First-principles data

| Formula | Case | Functional | Remark | Result |
|---|---|---|---|---|
| isolated neutral Kr–Sr diatomic system | zero of energy at infinitely separated atoms, lowest electronic state obtained | scalar-relativistic LDA | not checked against measurements | interatomic potential energy U(r) at r = 3.5 Å 0.005 eV; interatomic potential energy U(r) at r = 3.75 Å -0.028 eV; interatomic potential energy U(r) at r = 4 Å -0.044 eV |
| Si2H6(ads) → SiH3SiH2(ads) + H(ads) on Si-terminated Mo3Si(110) | - | harmonic transition-state theory on optB88-vdW//rev-vdW-DF2 | the same calculation in rev-vdW-DF2 missed its lab check on barriers; an adsorbate has partly split; the barrier may be too low, as DFT didn't follow the whole path | 200 °C forward rate constant, log10(k/s⁻¹) 11.7; 300 °C forward rate constant, log10(k/s⁻¹) 12.1; 400 °C forward rate constant, log10(k/s⁻¹) 12.5; log10 k_b (s⁻¹ per site, unit coverages) at 300 °C 9.9 |
| clean Si(100)-p(2×2) with buckled dimers | surface Si atom (bonded to 3 Si, and to S of the adsorbate; 0.5 Å below the adsorbate-free surface's top heavy atom) beside intact adsorbed BuSH, adsorbate coverage of 0.85 per nm² | r2SCAN on r2SCAN+rVV10 geometries | - | Bader effective charge of silicon in the ground state 0.02 e; Bader charge on core-ionised Si, counting the hole's positive charge -0.78 e |
| WBr on W(110) | - | r2SCAN+rVV10//rev-vdW-DF2 | the same calculation in rev-vdW-DF2 missed its lab check; some starts fell apart, so it may be short-lived | E_form (ref. W(s), HBr(g), H2(g)) -0.87 eV |